First-principles data

formula	symmetry	system	experiment	method	calculated electronic band gap [eV]
Ag3Pd2Sn	C2	at 2.5 GPa	-	DFT-PBEsol	0.00
SbNbO4	Cmc21	-	SbNbO4 (Pna21): band gap 3.12 eV (powder)	DFT-PBEsol	2.10
Na3InCl6	R3	P = 1 GPa	-	hybrid DFT (HSE06)	5.19
hexagonal WC	P-6m2	ε_biax = +0.75% in the (11-20) plane	unstrained WC (P-6m2): band gap 0 eV (a metal, no gap)	hybrid DFT (HSE06)	0.00